DFT results

DFT-LDA run on zinc blende AlN with Mg on 8.33% of the cation sites and Si on 8.33% of the cation sites, stress-free, one quasi-random Al40Mg4Si4N48 cell (remark: the same calculation in HSE06 missed its lab check) finished: theoretical energy band gap (counting any defect levels) = 2.34 eV
RPBE run on cobalt (Co) in P6_3/mmc, hexagonal, bound vacancy–nitrogen pair, spin-polarized, FM order (remark: not checked against measurements) finished: log₁₀(N_vac/N_host) for a trapped N fraction of 0.5 at T = 100 °C = -7.3, log₁₀(N_vac/N_host) for a trapped N fraction of 0.5 at T = 400 °C = -4.4, log₁₀(N_vac/N_host) for a trapped N fraction of 0.5 at T = 800 °C = -3.1
r2SCAN + Boltzmann transport with a constant mean free path run on LuAlSi in Cmcm, orthorhombic, r²SCAN meta-GGA geometry, axes labelled b, c, a from longest to shortest (remark: this method missed its lab check; the mean Hall coefficient's sign depends on the scattering that is assumed; so anisotropic that a polycrystal's value can lie far from the mean) finished: initial slope dρ_H/dB of the ordinary Hall resistivity for B ∥ a at 295 K (negative if electron-like) = -0.044 ×10⁻¹⁰ m³/C, ordinary Hall effect (OHE) coefficient in a weak b-axis magnetic field at 295 K (negative for electrons) = -0.489 ×10⁻¹⁰ m³/C, low-field ordinary Hall coefficient RH at 295 K for B ∥ c = 5.26 ×10⁻¹⁰ m³/C, direction-averaged ordinary low-field Hall coefficient RH at 295 K (negative for electrons) = 1.58 ×10⁻¹⁰ m³/C
PBE0-D3(BJ)//ωB97X-D3(BJ) run on WF(OH) + F⁻ channel of DEA to gaseous WF2(OH) (remark: not checked against measurements; a ground state's spin is unsure) finished: reaction threshold energy from thermochemistry at 0 K = 2.26 eV
transition-state theory on rev-vdW-DF2//r2SCAN+rVV10 run on clean (110) facet of W, reaction Hf(NMe2)4 → C8H23HfN4* + H* (by C-H scission; Hf(NMe2)4 = tetrakis(dimethylamido)hafnium) at a full inhibitor layer of trimethoxy(propyl)silane (bound by Si(nPr)(OMe)3 → SiC5H13O2* + CH2O* + ½ H2; 2.0 per nm²), surface cell area 1.48 nm², p = 10 Pa (remark: not checked against measurements; an unconfirmed saddle; the inhibitors move aside, over an unknown barrier; with estimated vibrations) finished: Arrhenius activation energy of the surface reaction starting from the adsorbed state at 250 °C = 1.32 eV, base-10 logarithm of the unimolecular rate constant from the adsorbed state in s⁻¹ at 250 °C = -4.2, lg(k_rev/s⁻¹), T = 250 °C = 5.3, log10 of the reactive sticking coefficient at 250 °C = -17.3
B2GP-PLYP-D3(BJ)//ωB97X-D3(BJ) run on the gas-phase dissociative ionization e⁻ + In(OH) → In⁺ + OH + 2 e⁻ (remark: not checked against measurements) finished: reaction threshold energy from thermochemistry at 0 K = 9.77 eV
r2SCAN meta-GGA run on amorphous In-Ga mixed oxide with a molar In-to-Ga ratio of 3:1, O atom (bonded to 2 In and 1 Ga at 1.85 to 2.14 Å), no defects, quench #1 (remark: such values missed their lab check; a learned potential made the glass) finished: ¹⁷O quadrupolar coupling constant C_Q = 6.09 MHz, quadrupolar asymmetry = 0.28
ωB97M-V//ωB97X-D3(BJ) run on the gas-phase dissociation Mo(NtBu)(NMe2)⁺ → Mo(NtBu)⁺ + NMe2 (remark: not checked against measurements; a ground state's spin is unsure) finished: dissociation energy at 0 K = 3.14 eV
r2SCAN + T-matrix and Boltzmann transport run on carbon (C) in Fd-3m, cubic, interstitial Si (Si_i), defect charge -1, spin moment 1 μB, 1×10²⁰ defects per cm³, phonon-electron scattering not included (remark: this method missed its lab check on dopants that give free carriers; leaves out scattering by the defect's spin or reorientation) finished: decrease in the lattice contribution to the thermal conductivity at 300 K = 76 %, added lattice thermal resistivity Δ(1/κL) at 300 K = 1.4 m K/kW
HISS run on N_O defect in a-In-Ga-Zn-O with a cation ratio of In:Ga:Zn = 5:1:3, O site, d(O–Zn) = 1.90, 2.10 Å and d(O–In) = 2.11, 2.15 Å in the pristine structure (remark: a learned potential made the glass; not checked against measurements, and a related check on crystals missed; a single hole may be bound too weakly; one site in one model) finished: effective electron–electron correlation energy U = 0.13 eV
r2SCAN meta-GGA run on non-crystalline In–Ga–Zn oxide with [In]:[Ga]:[Zn] = 1:1:4, O atom (bonded to 2 In and 2 Zn; 3.51 Å from the defect) at an O vacancy (charge +2; the missing O was bonded to 2 In, 1 Ga and 1 Zn; nearest metals In at 1.9 Å, Zn at 2.0 Å, Ga at 2.4 Å, In at 2.6 Å and Zn at 3.2 Å) (remark: not checked against measurements; a learned potential made the glass; without the cell's charged background, about 0.2 eV higher per unit of positive charge; with the core hole its sign may differ) finished: initial-state O 1s core-level binding energy shift relative to the O average in the defect-free film = 0.36 eV, ΔEB(O 1s, initial state) with respect to the same site in the defect-free cell = -0.27 eV
ωB97M-V/SMD//B3LYP-D4 run on the aqueous cleavage of the Si-N bond of Si(NH2)2(OH)-N(SiH3)2 (a cluster model of silicon nitride) by F⁻, 3 further explicit waters, etchant at 1 mol/L, associative path (remark: this method missed its lab check) finished: relative electronic energy of the pre-reactive complex (separated reactants set to zero) = -52.7 kJ mol⁻¹, electronic energy of TS1 (Si–F bond formation) relative to the isolated reactants = -26.7 kJ mol⁻¹, Eel(adduct intermediate) − Eel(separated reactants) = -53.8 kJ mol⁻¹, electronic energy of TS2 (Si-N bond cleavage) relative to the separated reactants = 10.4 kJ mol⁻¹, electronic energy of the product complex relative to the isolated reactants = -56.0 kJ mol⁻¹
ωB97M-V//ωB97X-D3(BJ) run on reactant complex of the gas-phase protolysis Rh(C2H4)2Cp + HCl → Rh(C2H4)2Cl + CpH, calculated as a singlet (remark: not checked against measurements) finished: relative enthalpy ΔH at 298 K (isolated reactants taken as zero) = -29.4 kJ mol⁻¹
r2SCAN+rVV10//rev-vdW-DF2 run on reaction Ti(N(CH3)2)3Cp(g) + 2 SiH4(g) → TiSi2(s) + 3 CH3NCH2(g) + 5/2 C2H4(g) + 3 H2(g) (remark: this method missed its lab check, putting depositions too far uphill) finished: electronic reaction energy ΔEr = 4.31 eV, ΔG_rxn (200 °C, each gas at 1 bar) = 0.16 eV, ΔG_rxn (300 °C, each gas at 1 bar) = -0.64 eV, ΔG_rxn (400 °C, each gas at 1 bar) = -1.44 eV
B3LYP-D4/C-PCM run on aqueous acid attack by H3O⁺ on cluster-modeled GaAs (Ga(OH)2(H2O)-AsH2) with hydrolytic Ga-As bond rupture, microsolvated by 3 additional H2O, c(etchant) = 1 mol/L, bond hydrolysis (remark: this method missed its lab check; the metal has fewer neighbors than in many solids, so may react far more easily than its film; the metal may hold too few waters; ωB97M-V's barriers on metals are below measured ones) finished: free energy difference at 25 °C between the two points that fix the ωB97M-V barrier (upper minus lower) = 67.7 kJ mol⁻¹
r2SCAN meta-GGA run on amorphous In-Zn mixed oxide with a molar In-to-Zn ratio of 2:1, 48 In atoms, no defects, quench #1 (remark: not checked against measurements; a learned potential made the glass) finished: average initial-state In 1s binding energy shift of the 3 atoms coordinated by 4 O, relative to the average over all In atoms = 0.42 eV, average initial-state In 1s binding energy shift of the 19 atoms coordinated by 5 O, relative to the average over all In atoms = 0.00 eV, average initial-state In 1s binding energy shift of the 26 atoms coordinated by 6 O, relative to the average over all In atoms = -0.05 eV